Calculated properties

[hybrid DFT (HSE06)] monoclinic HfO2 in P21/c, N on O's site next to interstitial Li, charge -1, spin 1/2, on the O site with 4 Hf at a mean 2.20 Å, about C1 symmetry, nucleus: Hf with 7 O at 2.11 to 2.26 Å and 1 Li at 2.80 Å, with the most spin (remark: this charge is never the stable one): Voronoi atomic spin population ρ = 0.230 electrons, l = 0 projected spin population in the atom's PAW sphere = 0.001 electrons, p-orbital spin population in the atom's PAW sphere = 0.003 electrons, d-projected spin magnetization within the atom's PAW sphere = 0.208 electrons
[DD-PBE0 on HSE06 geometries] diamond-cubic Ge in Fd-3m, V_Ge–As_Ge, at the measured lattice, charge 0, spin 1/2, about Cs symmetry, nucleus: Ge with 3 Ge at 2.47 to 2.55 Å, 3.52 Å from the atom with the most spin, mean of 2 alike (remark: probably depends on the cell's size; sensitive to the k-mesh): Voronoi atomic spin population ρ = 0.043 electrons
[DD-PBE0 on HSE06 geometries] 4H-SiC, point defect Au_Si, 4H polytype, charge 0, spin 3/2, on the hexagonal site of Si, about C3v symmetry, nucleus: Si with 4 C at 1.86 to 1.88 Å, 3.11 Å from the atom with the most spin, mean of 3 alike: Voronoi atomic spin population ρ = 0.019 electrons
[r2SCAN on HSE06 geometries] zircon-type HfSiO4, Ti_Hf–P_Si, charge -2, spin 1/2, about C1 symmetry, nucleus: Si with 4 O at 1.62 to 1.63 Å, 3.46 Å from the atom with the most spin: Voronoi atomic spin population ρ = 0.002 electrons
[r2SCAN on HSE06 geometries] m-ZrO2, Sr_Zr–C_O, charge -1, spin 1/2, on the O site with 3 Zr at a mean 2.09 Å, about C1 symmetry, nucleus: C with 1 O at 1.44 Å and 2 Zr at 2.16 to 2.27 Å, part of the defect and with the most spin: Voronoi atomic spin population ρ = 0.692 electrons
[PBEsol on HSE06 geometries] wurtzite GaN in P63mc, Cd on Ga's site next to Si on Ga's site, charge +1, spin 1/2, about C1 symmetry, nucleus: Cd with 4 N at 2.13 to 2.27 Å, part of the defect, 2.27 Å from the atom with the most spin: Voronoi atomic spin population ρ = 0.036 electrons
[DD-PBE0 on HSE06 geometries] α-Al2O3, Zr_Al–Hf_Al, charge +1, spin 1/2, about C3 symmetry, nucleus: Zr with 6 O at 2.02 to 2.18 Å, part of the defect and with the most spin: Voronoi atomic spin population ρ = 0.451 electrons
[PBEsol on HSE06 geometries] HfZrO4 in Pc, point defect Co_Hf, polar orthorhombic phase, Hf and Zr in alternate (001) planes, charge -2, spin 3/2, about C1 symmetry, nucleus: Co with 6 O at 2.08 to 2.28 Å, part of the defect and with the most spin: Voronoi atomic spin population ρ = 2.605 electrons
[PBEsol on HSE06 geometries] Si2N2O in Cmc21, F on O's site next to N on O's site, charge +1, spin 1/2, about Cs symmetry, nucleus: Si with 1 O at 1.62 Å and 3 N at 1.71 to 1.74 Å, 4.18 Å from the atom with the most spin, mean of 2 alike: Voronoi atomic spin population ρ = 0.003 electrons
[hybrid DFT (HSE06)] hexagonal La2O3 in P-3m1, point defect Y_La, charge +1, spin 1/2, about C1 symmetry, nucleus: La with 7 O at 2.33 to 2.80 Å, 2.8 Å from the atom with the most spin: Voronoi atomic spin population ρ = -0.005 electrons, p-orbital spin population in the atom's PAW sphere = -0.001 electrons, d-projected spin magnetization within the atom's PAW sphere = -0.002 electrons
[PBEsol on HSE06 geometries] rutile SnO2 in P42/mnm, Al on Sn's site next to Ga on Sn's site, charge -1, spin 1/2, about Cs symmetry, nucleus: Sn with 6 O at 2.04 to 2.11 Å, 3.6 Å from the atom with the most spin: Voronoi atomic spin population ρ = -0.001 electrons
[DD-PBE0 on HSE06 geometries] diamond cubic Si, point defect Ag_Si, charge +1, spin 1, about Cs symmetry, nucleus: Si with 3 Si at 2.33 to 2.36 Å and 1 Ag at 2.47 Å, 4.12 Å from the atom with the most spin, mean of 2 alike (remark: the ground state is unsure): Voronoi atomic spin population ρ = 0.247 electrons